{"formula": "VSnPt₂Se₈", "sg": "C2/m, monoclinic", "xc": "rVV10", "bulk modulus K [GPa]": 49}
{"formula": "Sc₅Bi₄Te", "sg": "I4/m, tetragonal", "xc": "PET-MAD-S 1.6 (machine-learned potential)", "bulk modulus K [GPa]": 59}
{"formula": "Co₃Ni₅Cu₂", "sg": "P3m1, trigonal", "xc": "EAM (force field)", "bulk modulus K [GPa]": 156}
{"formula": "Li5CuO4", "sg": "C2/m", "xc": "DFT-PBEsol", "bulk modulus K [GPa]": 84}
{"formula": "TiNbSi₄", "sg": "F222, orthorhombic", "xc": "PET-OMAD-S (machine-learned potential)", "bulk modulus K [GPa]": 149}
{"formula": "Cu₄MoSO₁₀", "sg": "Cm, monoclinic", "xc": "PET-OMat-S (machine-learned potential)", "bulk modulus K [GPa]": 56}
{"formula": "CaMnRuGe₂", "sg": "I4̄m2, tetragonal", "xc": "PET-OMat-S (machine-learned potential)", "bulk modulus K [GPa]": 89}
{"formula": "K2Pd3Se4", "sg": "Fmmm", "xc": "DFT-PBEsol", "bulk modulus K [GPa]": 23}
{"formula": "TeP2O6Cl2", "sg": "P-3", "xc": "SevenNet-0+D3(BJ) (machine-learned potential)", "bulk modulus K [GPa]": 9}
{"formula": "RbGeF₂Cl", "sg": "P2₁/m, monoclinic", "xc": "PET-MAD-S 1.6 (machine-learned potential)", "bulk modulus K [GPa]": 12}
{"formula": "Na₂LiCa₆N₃Te₃", "sg": "C2/m, monoclinic", "xc": "PET-OMAD-S+D3(BJ) (machine-learned potential)", "bulk modulus K [GPa]": 59}
{"formula": "Ti₄Mo₂CoNi", "sg": "I4/mmm, tetragonal", "xc": "SevenNet-l3i5 (machine-learned potential)", "bulk modulus K [GPa]": 187}
{"formula": "RuCo₂GeSi₂", "sg": "P4mm, tetragonal", "xc": "DFT-r2SCAN", "remark": "doubtful", "bulk modulus K [GPa]": 223}
{"formula": "Sc₃Ru₂Ni", "sg": "P4/mmm, tetragonal", "xc": "SevenNet-0 (machine-learned potential)", "bulk modulus K [GPa]": 119}
{"formula": "Au₅Cu₄", "sg": "I4/mmm, tetragonal", "xc": "SevenNet-0 (machine-learned potential)", "bulk modulus K [GPa]": 141}
{"formula": "Nb₂CrMn", "sg": "Fm3̄m, cubic", "xc": "PET-OMat-S (machine-learned potential)", "bulk modulus K [GPa]": 201}